formula, space group, case, functional, remark, ¹⁹F principal hyperfine coupling constant (smallest in magnitude) [MHz], middle-magnitude ¹⁹F HFC tensor principal component [MHz], largest-magnitude principal value of the ¹⁹F hyperfine tensor [MHz], core-polarization contribution to the isotropic ¹⁹F hyperfine constant [MHz]
ordered Hf₀.₅Zr₀.₅O₂, No. 7, "F–W complex (F_O–W_Hf), polar orthorhombic phase, Hf and Zr in alternate (001) planes, charge -1, spin 1, on the O site with 2 Hf and 1 Zr at a mean 2.11 Å, about C1 symmetry, nucleus: F with 1 Zr at 2.29 Å, 1 Hf at 2.30 Å, 1 W at 2.32 Å and 2 O at 2.52 to 2.58 Å, part of the defect, 2.32 Å from the atom with the most spin", HSE, in a test radical the isotropic part was over 25% off the all-electron value, 27.2, 35.6, 53.2, -3.42